DFT results

compound	space group	system	theory	result
berndtite (tin disulfide)	P-3m1	-1% equibiaxial strain in (0001)	r²SCAN+D3(BJ)	effective mass of electrons 0.42 m_0
CsAu2	P6/mmm	-	PET-MAD-S 1.6 (machine-learned potential)	volume per atom 33.3 Å³/atom
BeLiSb	P4/nmm	-	DFT (PBEsol)	K_0 43 GPa
Ni₂CaP₂	I4/mmm	-	AM05	ΔH_f -0.93 eV per atom